Formula & Functional & Minimum distance across the interface d$_{min}$ [Å] & Interface dipole (ID) [eV] \\
\hline
TiW(110) (Fd$\bar{3}$m) [bcc (110)] on top of ZrSe$_{3}$(001) (P2$_{1}$/m) & r²SCAN+rVV10 & 2.43 & -0.18 \\
Pt$_{3}$Ge$_{2}$(100) (Pnma) on top of BaGeF$_{6}$(10$\bar{1}$0) (R$\bar{3}$m) & r²SCAN+rVV10 & 2.63 & 0.29 \\